compound	space group	case	method	result	lab value
MgInGa4O8	F-43m, No. 216	-	r²SCAN	average volume per atom 11.2 Å³ per atom	-
RbCsMgBrCl3	I4mm, No. 107	+3% biaxial strain in the (001) plane	WC	wavenumber of the lowest-lying optical phonon at the Brillouin zone centre (negative if imaginary) 45.37 cm⁻¹	-
In3Al3P2As4	P3m1, No. 156	-	MACE-MPA-0 (machine-learned potential)	average volume per atom 25.3 Å³ per atom	-
NaCu4P3	R-3m	-	MACE-MPA-0 (machine-learned potential)	formation energy from the elements -0.13 eV atom⁻¹	-
AlGaN2	P3m1	2 + 2 superlattice	PET-OMat-S+D3(BJ) (machine-learned potential)	average volume per atom 11.0 Å³ per atom	-
ordered Ba0.5Sr0.5NbO3	Fm-3m, No. 225	-	HISS	average volume per atom 13.2 Å³ per atom	-
SrMg2Ti2O7	Imm2, No. 44	at 8 GPa	r²SCAN	distance from Mg to its farthest first-shell neighbor 2.162 Å; volume change -4.976 %	-
K2BeGeTe4	I-4, No. 82	+3% biaxial strain in the (001) plane	HSE	computed band gap E_g 1.46 eV	-
MnNiO2	Cmmm, No. 65	-	GGA-PBEsol	distance from Ni to its farthest first-shell neighbor 2.183 Å	-
W6B3C	Amm2, No. 38	-	r²SCAN+SOC	D(E) averaged from about 0.2 eV below to about 0.2 eV above E_F 0.481 states/eV per atom	-
NiSn2	I4/mcm, No. 140	-	r²SCAN+rVV10	computed band gap E_g 0.00 eV	-
V3Mo	Fm-3m, No. 225	-	HSE	D(E) averaged from about 0.2 eV below to about 0.2 eV above E_F 1.132 states/eV per atom; average Fermi velocity 5.212 10⁵ m/s	-
ScCoPdIn	F-43m, No. 216	-	LDA (VWN)	D(E) averaged from about 0.2 eV below to about 0.2 eV above E_F 0.742 states/eV per atom; average Fermi velocity 3.743 10⁵ m/s; spin polarization near the Fermi level -7.79 %; highest spin moment of any atom 0.526 μ_B	-
Cs2PdH6	Fm-3m, No. 225	-	r²SCAN	electron band mass 0.95 mₑ	-
RhNiCu	P4mm, No. 99	-	HISS	net magnetic moment μ 0.74 μB per atom	-
ordered Cd0.6Zn0.4Se0.4Te0.6	Imm2, No. 44	+1% biaxial strain in the (010) plane	HSE	computed band gap E_g 1.42 eV	-
Pd4Sn	Cmmm, No. 65	-	r²SCAN+rVV10	D(E) averaged from about 0.2 eV below to about 0.2 eV above E_F 0.469 states/eV per atom	-
Li2NbBiO6	R-3, No. 148	-	optPBE-vdW	electron band mass 0.77 mₑ	-
Mg2CdTi3Ru3Ir3	Imm2, No. 44	-	GGA-PBEsol	formation energy from the elements -0.42 eV atom⁻¹	-
CsAuMgTe2	Cmme, No. 67	-1.5% biaxial strain in the (010) plane	r²SCAN	average volume per atom 35.8 Å³ per atom	-
Ta2CuAs4	P-4m2, No. 115	-	GGA-PBEsol	elastic tensor component C33 157.0 GPa; elastic tensor component C44 34.52 GPa; ν (Hill average) 0.366; longitudinal wave velocity of the polycrystalline aggregate 4.261 km/s; speed of sound (shear waves, polycrystal) 1.957 km/s; Debye temperature (elastic) 255.4 K	-
InNbO4	P2/c, No. 13	-	GGA-PBEsol	computed smallest direct gap 3.394 eV	-
Hg4BeS4Se	R3m	-	MACE-MPA-0 (machine-learned potential)	formation energy from the elements -0.23 eV atom⁻¹	-
CaPtAl2	R3m, No. 160	-	MS2	formation energy from the elements -0.72 eV atom⁻¹	-
Ba3In2As3P	C2, No. 5	-	rMGGAC	computed band gap E_g 1.72 eV	-
ScNiAl	P-62m, No. 189	-	HSE12s	computed band gap E_g 0.00 eV	-
CoSi2Al6	P-62m, No. 189	-	LDA	average volume per atom 14.9 Å³ per atom	-
MoTi3Si4	Pmm2, No. 25	-	GGA-PBEsol	formation energy from the elements -0.51 eV atom⁻¹	-
Cr2Se3	R-3c, No. 167	-	r²SCAN	theoretical density 5.649 g cm⁻³; mean NN distance 2.520 Å; cell parameter a 6.369 Å; c lattice constant 17.12 Å; mean Se-site bond distance (CN = 4) 2.538 Å	Cr2Se3 (M (monoclinic, I2/m), C2/m): density 5.8 g/cm³
GaS	Pnnm, No. 58	-	PET-OMAD-S (machine-learned potential)	VRH shear modulus G 21.43 GPa; Hill Young's modulus E_H 51.69 GPa; highest Γ-point phonon frequency of the simulation cell 385.7 cm⁻¹; ν (Hill average) 0.206; longitudinal wave velocity of the polycrystalline aggregate 3.782 km/s; speed of sound (shear waves, polycrystal) 2.300 km/s	-
CoO	P4_2/mmc, No. 131	-	GGA-PBEsol	net magnetic moment μ 0.24 μB per atom	-
SrTiSb	I4/mmm, No. 139	-	OFR2	average volume per atom 26.9 Å³ per atom	-